Compound; System; Theory; Remark; Result
amorphous In-Ga-Zn oxide (In:Ga:Zn = 3:1:2); "O atom (bonded to 4 In; 2.85 Å from the defect) at an O vacancy holding one H (charge +1; as H on metal; the missing O was bonded to 2 In, 1 Ga and 1 Zn; nearest metals Zn at 2.0 Å, In at 2.1 Å, Ga at 2.3 Å, In at 2.5 Å and Zn at 3.2 Å)"; r2SCAN; "such values missed their lab check; a learned potential made the glass; the sign means little, as η is near 1"; "¹⁷O quadrupolar coupling constant C_Q 2.68 MHz; EFG asymmetry parameter η 0.92"
reaction Ti(N(CH3)2)Cl* → Ti(N(CH3)2)* + Cl* on Al-terminated γ-TiAl(110); -; harmonic transition-state theory on RPBE//rev-vdW-DF2; may include the slab's own magnetism; "log10(kf/s⁻¹) at 200 °C 1.8; log10(kf/s⁻¹) at 300 °C 3.6; log10(kf/s⁻¹) at 400 °C 4.9; base-10 logarithm of the per-site reverse rate constant in s⁻¹ at 300 °C and unit coverages 12.6"
wurtzite GaN with Mg on 8.33% of the cation sites and Si on 8.33% of the cation sites; stress-free, one quasi-random Ga40Mg4Si4N48 cell; r²SCAN+rVV10; not checked against measurements; thickness-extensional coupling factor squared, k_t² 1.8 %
Ti(CH3)Cl3 adsorbed on the TiSi2 (131) facet terminated by silicon and titanium (C54 structure, a axis shortest, c axis longest); -; detailed balance with unit sticking on optB88-vdW//rev-vdW-DF2; "the same calculation in rev-vdW-DF2 missed its lab check on binding energies; some starts fell apart, so it may be short-lived"; "log10 of the desorption rate constant in s⁻¹ at 200 °C -13.9; log10 of the desorption rate constant in s⁻¹ at 300 °C -8.3; log10 of the desorption rate constant in s⁻¹ at 400 °C -4.3"